Calculations on a surface Hf atom (bonded to 4 O and 2 F, and to C of the adsorbate; 1.0 Å below the adsorbate-free surface's top heavy atom) beside intact adsorbed C2H4 on fluorine-terminated m-HfO2(001) with a bridging F density of 7.6 nm⁻² (θ = 0.95 nm⁻²) with r²SCAN on r²SCAN+rVV10 geometries (remark: one of several forms of this termination; the surface is metastable, as it has a lower form) yield a ground-state Bader charge of Hf of 2.63 e and a final-state partial charge on Hf from Bader analysis, including the charge of the core hole of 2.77 e.